Computed values

r²SCAN predicts that Sc2Ag3Ge3 (space group Amm2) has a volume of 18.2 Å^3/atom.
r²SCAN+D4 predicts that monoclinic tellurium(IV) oxide (TeO2) (space group P21/m) has a ΔEf of -1.01 eV atom⁻¹. As measured, TeO2 (P41212) has a formation enthalpy of -77.3 kcal/mol (298 K).
r²SCAN+rVV10 predicts that monoclinic MgMoF8 (space group P21) has a theoretical lowest direct bandgap of 1.09 eV.
r²SCAN predicts that cubic Co3In4Ga3 (space group Im-3m) has a magnetization M of 0.00 Bohr magnetons per atom.
HSE gives pyrochlore Mn2Sc2O7 a theoretical lowest direct bandgap of 2.95 eV.
r²SCAN predicts that tetragonal La2TiAu4O2 (space group I4/mmm) has a volume of 18.0 Å^3/atom.
r²SCAN gives orthorhombic Co6Ga5Ge (space group Cmmm) a ρ_calc of 9.17 g/cm³, a ΔE vs. competing phases of 24 meV per atom, a cohesive energy per atom of 4.02 eV atom⁻¹ and an electronic density of states at the Fermi level N(EF) of 0.26 per eV per atom.
r²SCAN predicts that monoclinic Sr2Ga3Si4 (space group Cm) has a magnetization M of 0.00 Bohr magnetons per atom.